Within r2SCAN meta-GGA, ilmenite sodium bismuthate [R-3] is found to have a density of 6.49 g/cm³, an energy above competing phases of -20 meV/atom and a cohesive energy of 3.65 eV/atom. In experiments on it, the density is 6.5 g/cm³ (given as relative density).

rhombohedral Co2LiKO4 [R-3m] was studied in r2SCAN+rVV10, where its density equals 5.07 g/cm³ and its cohesive energy equals 4.61 eV/atom.

hexagonal Mo3Hg2Te3 [P-6m2] was studied in r2SCAN+rVV10, where its density equals 8.03 g/cm³, its energy above competing phases equals 84 meV/atom, its cohesive energy equals 3.48 eV/atom and its states at Fermi level equals 0.59 per eV per atom.

K2NiP2 [Cmcm] was studied in r2SCAN+rVV10, where its density equals 2.77 g/cm³, its energy above competing phases equals -31 meV/atom and its cohesive energy equals 3.35 eV/atom.